Simulation summary

Q: What does r2SCAN+rVV10 shifted to the HSE06 gap give for C12H24CoN18O10 [P-1]?
A: The direct absorption edge (α = 1 μm⁻¹) is 3.82 eV, the theoretical offset of the absorption onset above the band gap is 0.15 eV, the direct absorption edge (α = 10 μm⁻¹) is 5.37 eV, the α_dir(589 nm) is 0.00 per μm and the ideal solar cell efficiency η (thickness L = 0.5 μm, direct absorption) is 0.3 %.

Task: estimate the r2SCAN shifted to the HSE06 gap + SOC result for BaSr2PbCl8 [Pmmm, No. 47].
Answer: direct absorption edge (α = 1 μm⁻¹) 4.62 eV, theoretical offset of the absorption onset above the band gap 0.10 eV, direct absorption edge (α = 10 μm⁻¹) 4.76 eV, α_dir(589 nm) 0.00 per μm and ideal solar cell efficiency η (thickness L = 0.5 μm, direct absorption) 0.0 %